Computed values

SiC (space group F-43m), W on Si's site at the Si core of the 90° Shockley partial, Burgers vector 1/6⟨112⟩, line along ⟨110⟩, glide plane (111), core structure: glide set, with the double-period reconstruction, one defect per 12.3 Å of line | r2SCAN | distance from W to its nearest atom (at the core, charge +1) 2.00 Å | Löwdin charge of W (at the core, charge +1) 1.18 e | Hirshfeld moment of W (at the core, charge +1) 0.68 μB | distance of its best site from the core's centre (charge +1) 1.9 Å | excess Voronoi volume of its best site in the clean core (charge +1) 9.2 %